Cu<sub>2</sub>Ga<sub>2</sub>S<sub>3</sub>Se in C2, #5, ordered, space group C2, 42% unlike pairs by DFT (PBEsol) → energy relative to the C2 order with 50% unlike pairs 3.735 meV/atom